Simulation summary

Formula; Case; Method; Remark; Result
non-crystalline TiO2 with 4.1 surface OH groups per square nanometer; reaction O-H* + Ru(EtCp)(dmpd) → O-Ru(dmpd)* + EtCpH (Ru(EtCp)(dmpd) = (2,4-dimethylpentadienyl)(ethylcyclopentadienyl)ruthenium), lateral cell area 1.46 nm², under 10 Pa of gas; transition-state theory on HSE06-D3(BJ)//r2SCAN+rVV10; "r2SCAN+rVV10 missed its lab check on sticking probabilities; one patch of a glass that a learned potential made"; log10(k/s⁻¹) from the adsorbed state at 250 °C -5.5
clean tungsten (110) surface; "reaction MoCl5 → MoCl5* (between the inhibitors) at a full inhibitor layer of pinacolborane (bound by HBpin → BC6H12O2* + ½ H2; 2.7 per nm²), lateral cell area 1.48 nm², under 10 Pa of gas"; transition-state theory on optB88-vdW//r2SCAN+rVV10; "not checked against measurements; each molecule is taken to wait as the bound ion; from a constrained structure, not a true saddle; the adsorbed precursor is ionized, so this holds only at about one per cell; the inhibitors move aside, over an unknown barrier; the top may be a constrained point on the way into the layer; with estimated vibrations"; log10(k/s⁻¹) from the adsorbed state at 400 °C 2.0
Si(100)-(2×1), with one NH2 and one H on each dimer, and every NH2 on the same side of the row; reaction Si-H* + Hf(NEtMe)4 → Si-Hf(NEtMe)3* + HNEtMe (Hf(NEtMe)4 = tetrakis(ethylmethylamido)hafnium), 1.18 nm² cell, gas at 10 Pa; transition-state theory on rev-vdW-DF2//r2SCAN+rVV10; "this method missed its lab check on sticking probabilities; a lower path may exist; crowded by its periodic images; with estimated vibrations"; log10(k/s⁻¹) from the adsorbed state at 250 °C 3.4
a-SiO2 with 4.1 F/nm²; reaction F* + Hf(MeCp)2Me(OMe) → Me* + Hf(MeCp)2F(OMe) (Hf(MeCp)2Me(OMe) = methoxo(methyl)bis(methylcyclopentadienyl)hafnium), lateral cell area 1.45 nm², under 10 Pa of gas; transition-state theory on rev-vdW-DF2//r2SCAN+rVV10; "this method missed its lab check on sticking probabilities; a lower path may exist; one patch of a glass that a learned potential made; the adsorbed molecule has a nearly broken bond; the slab has a lower form; with estimated vibrations"; log10(k/s⁻¹) from the adsorbed state at 250 °C 1.9
NH-terminated TiN(111) (a full NH monolayer on the sites of the next N layer); reaction N-H* + Ru(dmbd)(CO)3 → N-Ru(CO)3(dmbd·H)* (Ru(dmbd)(CO)3 = tricarbonyl(2,3-dimethylbutadiene)ruthenium), lateral cell area 0.93 nm², under 10 Pa of gas; transition-state theory on rev-vdW-DF2//r2SCAN+rVV10; "this method missed its lab check on sticking probabilities; a structure isn't fully relaxed; crowded by its periodic images; the path was followed in a higher electronic state; with estimated vibrations"; log10(k/s⁻¹) from the adsorbed state at 250 °C -5.2
hydroxylated monoclinic HfO2(-111), with 2.3 terminal OH and 2.3 bridging OH per nm²; "reaction MoO2Cl2 → MoO2Cl* + Cl* at a full inhibitor layer of butanethiol (bound by BuSH + OH* → C4H9S* + H2O; 3.8 per nm²), 1.31 nm² cell, gas at 10 Pa"; transition-state theory on HSE06-D3(BJ)//r2SCAN+rVV10; "not checked against measurements; from a constrained structure, not a true saddle; the top may be a constrained point on the way into the layer; the top of the way in, as none of the reaction's own was located; with estimated vibrations"; log10(k/s⁻¹) from the adsorbed state at 400 °C 5.6
hydroxylated hexagonal La2O3(0001), with 10.0 OH per nm²; "reaction O-H* + Hf(NMe2)4 → O-Hf(NMe2)3* + HNMe2 (Hf(NMe2)4 = tetrakis(dimethylamido)hafnium) at a full inhibitor layer of butanethiol (bound by BuSH + OH* → C4H9S* + H2O; 5.8 per nm²), less one molecule per cell,, 1.20 nm² cell, gas at 10 Pa"; transition-state theory on HSE06-D3(BJ)//r2SCAN+rVV10; "not checked against measurements; from a constrained structure, not a true saddle; the slab has a lower form; the surface has many forms, and lower ones may exist; with estimated vibrations"; log10(k/s⁻¹) from the adsorbed state at 250 °C -39.5
(110) face of molybdenum with a half monolayer of atomic oxygen adsorbed in threefold hollow positions (2×1 periodicity); "reaction MoO2Cl2 → MoO2Cl* + Cl* at a full inhibitor layer of aniline (bound by aniline → C6H6N* + ½ H2; 3.9 per nm²), less one molecule per cell,, lateral cell area 1.82 nm², under 10 Pa of gas"; transition-state theory on rev-vdW-DF2//r2SCAN+rVV10; "not checked against measurements; a higher saddle may lie on the way; the inhibitors move aside, over an unknown barrier; with estimated vibrations"; log10(k/s⁻¹) from the adsorbed state at 400 °C 2.0
clean copper (111) surface; "reaction [C6H6N]* + RuCpEt(CO)2 → Et* + [C6H6N]Ru(C5H5)(CO)2 (RuCpEt(CO)2 = dicarbonyl(cyclopentadienyl)(ethyl)ruthenium) at a full inhibitor layer of aniline (bound by aniline → C6H6N* + ½ H2; 5.4 per nm²), less one molecule per cell,, lateral cell area 1.48 nm², under 10 Pa of gas"; transition-state theory on rev-vdW-DF2//r2SCAN+rVV10; "not checked against measurements; a lower path may exist; a surface atom is drawn up, over an unknown barrier; from a constrained structure, not a true saddle; with estimated vibrations"; log10(k/s⁻¹) from the adsorbed state at 250 °C -26.1
amorphous MoO3 with 4.1 OH/nm² (model of the native oxide on Mo); "reaction [C2H5O]* + Ru(tmm)(CO)3 → [C2H5O]Ru(tmm)(CO)2* + CO (Ru(tmm)(CO)3 = tricarbonyl(trimethylenemethane)ruthenium) at a full inhibitor layer of ethanol (bound by EtOH + OH* → C2H5O* + H2O; 3.4 per nm²), less one molecule per cell,, lateral cell area 1.46 nm², under 10 Pa of gas"; transition-state theory on rev-vdW-DF2//r2SCAN+rVV10; "not checked against measurements; from a constrained structure, not a true saddle; one patch of a glass that a learned potential made; with estimated vibrations"; log10(k/s⁻¹) from the adsorbed state at 250 °C -4.6
bare NiSi(010), in the setting Pnma, whose b is the shortest axis; "reaction Hf(NMe2)4 → C8H23HfN4* + H* (by C-H scission; Hf(NMe2)4 = tetrakis(dimethylamido)hafnium) at a full inhibitor layer of aniline (bound by aniline → C6H6N* + H*; 2.7 per nm²), 1.13 nm² cell, gas at 10 Pa"; transition-state theory on rev-vdW-DF2//r2SCAN+rVV10; "not checked against measurements; the slab has a lower form; with estimated vibrations"; log10(k/s⁻¹) from the adsorbed state at 250 °C -7.0
Cl-covered Si0.5Ge0.5(100)-(2×1) in which both atoms of every dimer carry one Cl each; reaction Cl* + PH2(tBu) → H* + PH(tBu)Cl (PH2(tBu) = (tert-butyl)phosphine), lateral cell area 1.22 nm², under 10 Pa of gas; transition-state theory on optB88-vdW//r2SCAN+rVV10; "r2SCAN+rVV10 missed its lab check on sticking probabilities; a lower path may exist; a lower, reacted state exists; one random arrangement of the alloy; with estimated vibrations"; log10(k/s⁻¹) from the adsorbed state at 250 °C -5.1
non-crystalline Al2O3 with 7.2 surface OH groups per square nanometer; "reaction [C6H6N]* + ZnEt2 → Et* + [C6H6N]ZnEt (ZnEt2 = diethylzinc) at a full inhibitor layer of aniline (bound by aniline + OH* → C6H6N* + H2O; 4.5 per nm²), lateral cell area 1.11 nm², under 10 Pa of gas"; transition-state theory on rev-vdW-DF2//r2SCAN+rVV10; "not checked against measurements; a higher saddle may lie on the way; one patch of a glass that a learned potential made; the slab has a lower form; with estimated vibrations"; log10(k/s⁻¹) from the adsorbed state at 250 °C -13.9
bare W-terminated (0001) surface of WC; reaction HfCp(NMe2)3 → Hf(NMe2)3* + C5H5* (HfCp(NMe2)3 = (cyclopentadienyl)tris(dimethylamido)hafnium), lateral cell area 0.88 nm², under 10 Pa of gas; transition-state theory on optB88-vdW//r2SCAN+rVV10; "r2SCAN+rVV10 missed its lab check on sticking probabilities; a higher saddle may lie on the way; crowded by its periodic images; with estimated vibrations"; log10(k/s⁻¹) from the adsorbed state at 250 °C -2.1
OH-covered wurtzite CoO(0001) (5.7 bridging OH/nm²) as a model for the native oxide on Co; reaction O-H* + Ru(PhEt)(Et-chd) → O-Ru(PhEt)(Et-chd·H)* (Ru(PhEt)(Et-chd) = (1-ethyl-1,4-cyclohexadiene)(ethylbenzene)ruthenium), lateral cell area 1.40 nm², under 10 Pa of gas; transition-state theory on optB88-vdW//r2SCAN+rVV10; "r2SCAN+rVV10 missed its lab check on sticking probabilities; a lower path may exist; crowded by its periodic images; this method nearly closes the oxide's gap; with estimated vibrations"; log10(k/s⁻¹) from the adsorbed state at 250 °C 2.2
clean cobalt (0001) surface; "reaction [C5H7O2]* + CoCp(CO)2 → [C5H7O2]Co(C5H5)(CO)* + CO (CoCp(CO)2 = dicarbonyl(cyclopentadienyl)cobalt) at a full inhibitor layer of acetylacetone (enol) (bound by Hacac → C5H7O2* + ½ H2; 2.7 per nm²), less one molecule per cell,, lateral cell area 1.47 nm², under 10 Pa of gas"; transition-state theory on optB88-vdW//r2SCAN+rVV10; "not checked against measurements; from a constrained structure, not a true saddle; with estimated vibrations"; log10(k/s⁻¹) from the adsorbed state at 250 °C 2.2